Calculated properties

r2SCAN + SOC run on AgMnOS [P4/nmm] finished: orbital moment of Mn for c-axis magnetisation = -0.013 Bohr magnetons, orbital moment of O for c-axis magnetisation = 0.003 Bohr magnetons, orbital moment μL of Mn for spins parallel to the a axis = -0.004 Bohr magnetons, orbital moment μL of O for spins parallel to the a axis = 0.002 Bohr magnetons